crystal  symmetry  system  functional  remark  result
4H-SiC  -  F(i)-P(Si), 4H phase, q = 0, Si lattice site with 4 Si–C distances of 1.88–1.89 Å  r²SCAN  such values missed their lab check  initial-state C 1s binding-energy shift from the perfect crystal (mean over 2 atoms 1.6 Å from the defect's centre) 0.66 eV; initial-state Si 2p binding-energy shift from the perfect crystal (mean over 2 atoms 2.2 Å from the defect's centre) 0.29 eV; initial-state C 1s binding-energy shift from the perfect crystal (one atom 2.5 Å from the defect's centre) -0.44 eV; initial-state Si 2p binding-energy shift from the perfect crystal (one atom 2.5 Å from the defect's centre) 0.15 eV; initial-state Si 2p binding-energy shift from the perfect crystal (one atom 2.6 Å from the defect's centre) 0.17 eV; initial-state C 1s binding-energy shift from the perfect crystal (one atom 2.6 Å from the defect's centre) 0.86 eV
C  Fd-3m  Zn on C's site, charge -2  r²SCAN  such values missed their lab check  initial-state C 1s binding-energy shift from the perfect crystal (mean over 4 atoms 1.8 Å from the defect's centre) -4.23 eV; initial-state C 1s binding-energy shift from the perfect crystal (mean over 11 atoms 2.6 Å from the defect's centre) -1.75 eV